polar orthorhombic (Pca21) ZrO<sub>2</sub> with Mg on 9.38% of the cation sites and compensating vacancies on 4.69% of the O sites (stress-free, one quasi-random Zr29Mg3O61 cell, uniform polarization reversal with oxygen crossing the cation planes, through Pbcm) was studied in LDA (remark: the same calculation in r2SCAN+rVV10 missed its lab check; a more distorted form of the stress-free polar phase is lower; real films switch at far lower fields), where its intrinsic E<sub>c</sub> from the steepest slope of the path (forward) equals 17.2 MV/cm and its intrinsic E<sub>c</sub> from the steepest slope of the path (backward) equals 11.7 MV/cm. Within r2SCAN+rVV10, the polar Pca2₁ phase of Hf<sub>0.5</sub>Zr<sub>0.5</sub>O<sub>2</sub> with 3.12 cat.% Te (stress-free, one quasi-random Zr16Hf15TeO64 cell, uniform polarization reversal with oxygen crossing the cation planes, through Pbcm) (remark: this method missed its lab check; real films switch at far lower fields) is found to have an intrinsic E<sub>c</sub> from the steepest slope of the path (forward) of 16.2 MV/cm and an intrinsic E<sub>c</sub> from the steepest slope of the path (backward) of 16.6 MV/cm. polar orthorhombic (Pca21) HfO<sub>2</sub> with Al on 6.25% of the cation sites and compensating vacancies on 1.56% of the O sites (stress-free, one quasi-random Hf30Al2O63 cell, uniform polarization reversal with oxygen crossing the cation planes, through Pbcm) was studied in LDA (remark: the same calculation in r2SCAN+rVV10 missed its lab check; real films switch at far lower fields), where its intrinsic E<sub>c</sub> from the steepest slope of the path (forward) equals 19.9 MV/cm and its intrinsic E<sub>c</sub> from the steepest slope of the path (backward) equals 17.3 MV/cm. polar orthorhombic (Pca21) Hf<sub>0.5</sub>Zr<sub>0.5</sub>O<sub>2</sub> with Fe on 6.25% of the cation sites and compensating vacancies on 1.56% of the O sites (stress-free, one quasi-random Hf15Zr15Fe2O63 cell, uniform polarization reversal with oxygen crossing the cation planes, through Pbcm) was studied in r2SCAN (remark: the same calculation in r2SCAN+rVV10 missed its lab check; real films switch at far lower fields), where its intrinsic E<sub>c</sub> from the steepest slope of the path (forward) equals 15.0 MV/cm and its intrinsic E<sub>c</sub> from the steepest slope of the path (backward) equals 14.9 MV/cm. magnesium-doped wurtzite ZnO (16.7% of cation sites) ((0001) film at -3% biaxial strain, one quasi-random Zn40Mg8O48 cell, uniform polarization reversal through the layered hexagonal structure) was studied in PBEsol (remark: the same calculation in r2SCAN+rVV10 missed its lab check; real films switch at far lower fields), where its intrinsic E<sub>c</sub> from the steepest slope of the path (forward) equals 48.8 MV/cm and its intrinsic E<sub>c</sub> from the steepest slope of the path (backward) equals 47.2 MV/cm. Within r2SCAN+rVV10, polar orthorhombic (Pca21) HfO<sub>2</sub> with Ba on 3.12% of the cation sites and compensating vacancies on 1.56% of the O sites ((111) film at +3% biaxial strain, one quasi-random Hf31BaO63 cell, uniform polarization reversal with oxygen crossing the cation planes, through Pbcm) (remark: this method missed its lab check; real films switch at far lower fields) is found to have an intrinsic E<sub>c</sub> from the steepest slope of the path (forward) of 18.6 MV/cm and an intrinsic E<sub>c</sub> from the steepest slope of the path (backward) of 16.4 MV/cm. Gd,Nb-codoped polar orthorhombic HfO<sub>2</sub> (Pca2₁) with 12.5% Gd and 12.5% Nb on the cation sites (stress-free, one quasi-random Hf24Gd4Nb4O64 cell, uniform polarization reversal with oxygen crossing the cation planes, through Pbcm) was studied in r2SCAN (remark: the same calculation in r2SCAN+rVV10 missed its lab check; real films switch at far lower fields), where its intrinsic E<sub>c</sub> from the steepest slope of the path (forward) equals 16.2 MV/cm and its intrinsic E<sub>c</sub> from the steepest slope of the path (backward) equals 16.6 MV/cm. Within r2SCAN+rVV10, lanthanum-doped wurtzite AlN (8.33% of cation sites) (stress-free, one quasi-random Al44La4N48 cell, uniform polarization reversal through the layered hexagonal structure) (remark: this method missed its lab check; real films switch at far lower fields) is found to have an intrinsic E<sub>c</sub> from the steepest slope of the path (forward) of 32.3 MV/cm and an intrinsic E<sub>c</sub> from the steepest slope of the path (backward) of 31.9 MV/cm.